DFT results

With HSE06, we obtain for Mn5Ga2Al (I4/mmm, No. 139) (remark: not the ground state) a D(E) averaged from about 0.2 eV below to about 0.2 eV above EF of 0.433 states/eV per atom, a DOS spin polarization near EF of -34.98 % and a maximum atom-resolved spin moment of 3.459 μB.
Calculations on MnPdP (P-62m, No. 189) (magnetic moments in a 120° arrangement) with r2SCAN yield a D(E) averaged from about 0.2 eV below to about 0.2 eV above EF of 0.428 states/eV per atom and a maximum atom-resolved spin moment of 3.906 μB.
Calculations on InSe3 (Cmcm, No. 63) with rev-vdW-DF2 yield a D(E) averaged from about 0.2 eV below to about 0.2 eV above EF of 0.439 states/eV per atom.
Calculations on Ti4C3O (Cmmm, No. 65) with HSE06 yield a D(E) averaged from about 0.2 eV below to about 0.2 eV above EF of 0.230 states/eV per atom.
With MS-PBEl, we obtain for Fe5Ge2 (C2/m) (no spin) a D(E) averaged from about 0.2 eV below to about 0.2 eV above EF of 1.036 states/eV per atom.
With LDA, we obtain for Nb6GaSn (Pm-3, No. 200) a D(E) averaged from about 0.2 eV below to about 0.2 eV above EF of 1.547 states/eV per atom.
Calculations on Mn2B (I4/mcm, No. 140) (uniaxial strain ∥ [100]: +3%, transverse dimensions constant) with BEEF-vdW yield a D(E) averaged from about 0.2 eV below to about 0.2 eV above EF of 0.934 states/eV per atom, a strain-induced change in total energy of 12.03 meV atom⁻¹ and a uniaxial stress σ (positive in tension) of 14.28 GPa.
With PBEsol, we obtain for Ru4Mo3 (I4/mmm, No. 139) a D(E) averaged from about 0.2 eV below to about 0.2 eV above EF of 1.321 states/eV per atom.
Calculations on FeCoPt (P63/mmc, No. 194) with AM05 yield a D(E) averaged from about 0.2 eV below to about 0.2 eV above EF of 0.523 states/eV per atom, a DOS spin polarization near EF of -48.88 % and a maximum atom-resolved spin moment of 2.821 μB.
Calculations on Sc3Sn3Si2 (P-62m, No. 189) (+3.6% [1-100]/[11-20] shear strain) with PBEsol yield a D(E) averaged from about 0.2 eV below to about 0.2 eV above EF of 0.523 states/eV per atom, a strain-induced change in total energy of -0.532 meV atom⁻¹ and a shear stress τ of 0.187 GPa.
Calculations on Sc4As2PSe (P4/mmm) with r2SCAN+rVV10 yield a D(E) averaged from about 0.2 eV below to about 0.2 eV above EF of 0.212 states/eV per atom.
Calculations on TiCu4Al3 (P4/mmm) with r2SCAN yield a D(E) averaged from about 0.2 eV below to about 0.2 eV above EF of 0.461 states/eV per atom.